bare NiAl(110), surface Ni atom (bonded to H, 6 Al and 4 Ni, and to Si of the adsorbate; level with the adsorbate-free surface's top heavy atom; one of 2 alike) beside intact adsorbed SiH2(NMe2)2, coverage 1.08 per nm² by r2SCAN on r2SCAN+rVV10 geometries => Bader effective charge of nickel in the ground state -1.37 e, Bader charge on core-ionised Ni, counting the hole's positive charge -0.60 e
clean (010) face of orthorhombic NiSi (Pnma, shortest axis b), surface Ni atom (bonded to 4 Si, and to Cl of the adsorbate; 0.2 Å above the adsorbate-free surface's top heavy atom) beside intact adsorbed TaCl5, surface coverage 0.89 nm⁻² by r2SCAN on r2SCAN+rVV10 geometries (remark: the thin slab distorts; the surface is metastable, as it has a lower form; at best metastable, as a reacted form is lower) => Bader effective charge of nickel in the ground state -0.29 e, Bader charge on core-ionised Ni, counting the hole's positive charge 0.06 e